Computed values

| compound | space group | theory | calculated Eg^dir [eV] |
|---|---|---|---|
| Se3Sr2 | P-1 | rMS-RPBEl | 1.493 |